Calculated properties

compound & space group & system & method & remark & CBM effective mass [m_0] \\
\hline
Be2HgSSe2 & No. 36 & - & r2SCAN & - & 0.28 \\
MgZn4SSe4 & No. 119 & - & GAM & - & 0.14 \\
Ga4AlN2As3 & No. 44 & - & AK13 & - & 0.12 \\
C6H6N2OSe2 & No. 4 & lattice parameters set to C6H6N2OS2 values & LDA & doubtful & 4.29 \\
C18H12P4 & P-1 & - & rVV10 & - & 1.11 \\
Mg2GeO4 & No. 164 & - & SCAN & - & 0.39 \\
LuScCu2O2Se2 & No. 99 & uniaxial strain ∥ [110]: -4.5% & TASK & - & 1.08 \\
Hf2PtNiGe2 & No. 160 & lattice parameters set to Ti2PtNiGe2 values & r2SCAN & - & 0.96 \\
C10H14O4Pd & No. 2 & - & LDA & doubtful & 5.80 \\
C2H8N6NiS2 & No. 14 & at 1 GPa & r2SCAN+rVV10 & - & 2.70 \\
Si2H4O2SSe & No. 7 & at 2 GPa & HSE06+D3 & doubtful: the k-points may have missed a band edge, or a crossing of bands & 0.99 \\
C10H4N2S2 & No. 14 & biaxially strained by +3% in the (010) plane & r2SCAN+rVV10 & - & 2.46 \\